Calculated properties

Formula & System & Theory & Remark & Result \\
\hline
methylated amorphous SiO2 (a model of SiOCH), with 2.8 Si-CH3 and 1.4 OH per nm² & benzaldehyde adsorbed, 1.45 nm² cell & r2SCAN+rVV10 & a lower, reacted state exists; one patch of a glass that a learned potential made; the slab may have a lower form & shortest distance from the molecule's O to the surface's H 1.79 angstrom; q_Bader of the adsorbed molecule 0.03 e \\
amorphous Al2O3 with 7.2×10¹⁴ OH/cm² & MoO2Cl2 adsorbed on a full inhibitor layer of isopropanol (bound by iPrOH + OH* → C3H7O* + H2O; 3.6 per nm²), less one molecule per cell,, 1.11 nm² cell & r2SCAN+rVV10 & one patch of a glass that a learned potential made; the slab has a lower form & shortest distance from the molecule's O to the surface's H 1.80 angstrom; closest approach of the molecule's Mo to any inhibitor O atom 2.13 angstrom; elevation of the precursor's Mo above the highest non-hydrogen atom of the undisturbed layer -0.3 angstrom; q_Bader of the adsorbed molecule -0.18 e \\